Computed values

When Mg on Hf's site next to a vacancy of O in HfO2 (Pca21) (charge -1, spin 1/2, on the O site with 3 Hf at a mean 2.10 Å, about C1 symmetry, nucleus: Hf with 7 O at 2.04 to 2.27 Å, 3.52 Å from the atom with the most spin) is calculated with r2SCAN on HSE06 geometries (remark: hardly checked against measurements for such a metal; the electron may be partly the host's own; the orbital term is left out, and may be large; the isotropic part lacks core polarization), the isotropic ¹⁷⁷Hf hyperfine coupling a is 22.1 MHz and the axial ¹⁷⁷Hf hyperfine coupling b (A∥ = a + 2b) is 0.58 MHz.